1. aqueous-phase [Cr(C$_6$H$_6$O$_7$)(H$_2$O)$_4$]+, octahedral, quartet, ligand bound by 1 alcohol O and 1 carboxyl O, protonated at carboxyl O ×2; ligand, in any protonation state: citrate: ωB97M-V/SMD//B3LYP-D4 with no outer waters Wiberg bond order from Cr to the ligand's alcohol O 0.64, Wiberg bond order from Cr to the ligand's carboxyl O 0.47, lowest Wiberg bond order from Cr to water 0.25, highest Wiberg bond order from Cr to water 0.33